Calculated properties

Pd3Zn (Pm-3m) was studied in mTASK (remark: doubtful), where its mean density of states in a window of roughly ±0.2 eV centred on E_F equals 0.851 states/eV per atom and its average band velocity magnitude at E_F equals 3.617 10⁵ m/s. Experiment gives unstrained SnO2 (tetragonal, P42/mnm) a band gap of 3.6 eV. Within PBEsol+D3, rutile SnO₂ ((110) plane strained biaxially by +2.4%) is found to have a calculated VBM–CBM gap of 0.63 eV. AlIn3P3Sb (Pm) (+1.2% uniaxial strain along [100]) was studied in DFT (PBEsol) (remark: without LO-TO splitting), where its ω_max(Γ) equals 412 cm^-1. Within r2SCAN meta-GGA, CaLaMg4As4 (C2/m) is found to have a ΔE_f of -1.12 eV per atom.